DFT results

Nd$_{5}$GaBi$_{3}$ (space group P6$_{3}$/mcm) was studied in r²SCAN+rVV10 (remark: 4f moments left out), where its net magnetic moment equals 0.00 μB per atom.